Computed values

We ran DD-r2SCAN on a substitutional aluminum impurity at the indium site in bixbyite In2O3 [Ia-3] (most favourable atomic arrangement for each defect charge) (remark: not checked against measurements) and found that its lowest principal value of the elastic dipole (positive if it expands the crystal) (charge 0) is -14.1 eV, its middle principal value of the elastic dipole (positive if it expands the crystal) (charge 0) is -14.1 eV and its highest principal value of the elastic dipole (positive if it expands the crystal) (charge 0) is -11.7 eV.

We ran PBE0-D3(BJ)//ωB97X-D3(BJ) on the gas-phase dissociative ionization e⁻ + Al(OMe)3 → Al(OMe)2 + OCH3⁺ (rearranged) + 2 e⁻ (remark: not checked against measurements) and found that its thermochemical threshold energy at 0 K is 11.95 eV.

When the reaction Ru(dmbd)(CO)3 → Ru(dmbd)(CO)2* + CO (Ru(dmbd)(CO)3 = tricarbonyl(2,3-dimethylbutadiene)ruthenium) on amorphous TiO2 with 4.1×10¹⁴ OH/cm² (surface cell area 1.46 nm²) is calculated with HSE06-D3(BJ)//r2SCAN+rVV10 (remark: not checked against measurements; one patch of a glass that a learned potential made), the reaction energy (from the separated reactants to the adsorbed products) is 0.15 eV, the reaction energy (from the separated reactants to the separated products) is 0.45 eV and the desorption energy of the gaseous product is 0.30 eV.

When the reaction [C4H7O2]* + Ru(EtCp)2 → EtCp* + [C4H7O2]Ru(EtCp) (Ru(EtCp)2 = bis(ethylcyclopentadienyl)ruthenium) at a full inhibitor layer of butanoic acid (bound by nPrCOOH + OH* → C4H7O2* + H2O; 3.4 per nm²), less one molecule per cell, on amorphous SiO2 with 4.1 OH per nm² (1.45 nm² cell) is calculated with r2SCAN+rVV10 (remark: not checked against measurements; from a constrained structure, not a true saddle; one patch of a glass that a learned potential made; the slab has a lower form), the transition-state energy (relative to the separated reactants) is 3.19 eV and the activation barrier (from the adsorbed state) is 4.00 eV.